Calculated properties

When an As vacancy near the interface of Al2O3 on In0.5Ga0.5As(110) (9.1 Å into the In0.5Ga0.5As from interface 2, the lower (110) face of In0.5Ga0.5As against Al2O3, at a site bonded to 2 Ga + 2 In) is calculated with TASK (remark: one site in one model; one charge is only metastable; the same calculation in HSE06 missed its lab check), the +3/+2 trap level above the In0.5Ga0.5As valence band edge is -0.33 eV, the +3/+1 trap level above the In0.5Ga0.5As valence band edge is -0.62 eV, the +2/+1 trap level above the In0.5Ga0.5As valence band edge is -0.90 eV and the -1/-2 trap level above the In0.5Ga0.5As valence band edge is 1.17 eV.